{"compound": "TaPt2SSe5", "space_group": "Cm", "system": "neutral Se vacancy (site 1 of 5), 36-atom cell, from the pure elements", "method": "r2SCAN+D3(BJ)", "remark": "doubtful: a reported test of magnetic order or of stability may not show what is said of it", "formation enthalpy [eV]": 0.35}
{"compound": "MnFe2Al3", "system": "(101) thin film, about 8 Å thick ({310} on the underlying cubic axes), with Cd for the outermost Al", "method": "DFT-HSE06", "net magnetization [μB per atom]": 1.24}
{"compound": "LaFI2", "system": "Ba(La) in a sheet, 1 in 9", "method": "r2SCAN+rVV10", "ΔE_sub [eV]": 2.27}
{"compound": "PtTe", "space_group": "R-3m", "system": "Ca substituting for Pt, 12.5% Ca", "method": "r2SCAN+rVV10", "lattice constant a [Å]": 4.064, "lattice constant c [Å]": 20.19, "average distance from the dopant site to its 6 nearest neighbors [Å]": 2.927, "ΔV_atom/V_atom [%]": 4.870}
{"compound": "CoNi2Zn", "space_group": "I4/mmm, no. 139", "method": "HSE12", "calculated band gap [eV]": 0.00}
{"compound": "BaSr5O6", "space_group": "C2/m, no. 12", "method": "r2SCAN-L", "remark": "doubtful: it includes the strain energy of another functional's geometry", "formation energy per atom [eV per atom]": -2.86}
{"compound": "TiNi3Si8", "space_group": "R-3m, no. 166", "method": "MACE-MPA-0 (machine-learned potential)", "c44 [GPa]": 63.06, "ν_VRH": 0.328}
{"compound": "Sc3Zr(110)", "space_group": "P4/mmm, no. 123", "system": "11.3 Å film", "method": "r2SCAN+SOC", "work function Φ [eV]": 2.96}
{"compound": "W3RhB3", "space_group": "Cmcm", "system": "S substituting for B (next to 2 B), 1 in 18", "method": "DFT-HSE06", "ΔE_sub [eV]": 4.10}
{"compound": "Y4AlS3", "space_group": "Cmmm, no. 65", "system": "Y(i)^{0}, 32-atom cell", "method": "DFT-r2SCAN", "maximum host-atom displacement [Å]": 0.709}
{"compound": "MgV2O5", "space_group": "Cmcm, no. 63", "system": "Cu(V), 1 in 12", "method": "DFT-HSE06", "calculated gap between the highest occupied and lowest unoccupied levels [eV]": 1.151, "net spin magnetization integrated over the cell [μ_B]": 10, "largest single-site spin moment (m_max) [μ_B]": 1.029}
{"compound": "LaCo2P2(100)", "space_group": "P4/nmm, no. 129", "system": "4.0 Å film", "method": "DFT-r2SCAN", "remark": "doubtful", "work function Φ [eV]": 3.26}
{"compound": "Pd2Al(100)", "space_group": "Pnma, no. 62", "system": "10.8 Å film", "method": "WC", "calculated band gap [eV]": 0.00}
{"compound": "ScHfGe4(010)", "space_group": "Amm2, no. 38", "system": "7.6 Å film", "method": "DFT-HSE06", "calculated band gap [eV]": 0.00}
{"compound": "ZrTe3", "space_group": "P21/m", "system": "Hf substituting for Zr, 1 in 8", "method": "HSE06+D3(BJ)", "ΔE_sub [eV]": 0.35}
{"compound": "Y4Sb3Te", "space_group": "Cmmm, no. 65", "method": "PET-OMat-S (machine-learned potential)", "formation energy per atom [eV per atom]": -1.25}